DFT results

## rhombohedral LaAlO3 (R-3c)
PBEsol results
E − E(Cmcm): -82.20 meV per atom

## Pt2SSeTe2 (Pm, monoclinic)
r²SCAN+rVV10 results
cell volume per atom: 21.9 Å³/atom

## CuAu-ordered GaAs0.5P0.5, (001) in-plane biaxial strain of +2%
SevenNet-l3i5 (machine-learned potential) results
energy relative to the unstrained structure: 5.460 meV per atom
average in-plane stress (tensile positive): 1.955 GPa

## diopside (CaMgSi2O6) (C2/c), +1% biaxial strain in the (001) plane
LDA results
CBM effective mass: 0.45 m0